Simulation summary

1. Fr₂TlLuF₆ [Fm3̄m]: r2SCAN meta-GGA E_hull 0.0 meV atom⁻¹, ρ_calc 6.99 g/cm³, formation energy per atom including spin-orbit coupling -3.290 eV/atom
2. In₇Sb [Fm3̄m]: r2SCAN meta-GGA volume 26.8 Å³/atom
3. Ba₂GaBiP [P2₁/m]: r²SCAN+rVV10 reflection dip wavelength λ_dip 610 nm, R at the reflectance dip 29 %
4. MnFeTe₄ [C2/m]: r²SCAN+rVV10 ΔHf -0.21 eV/atom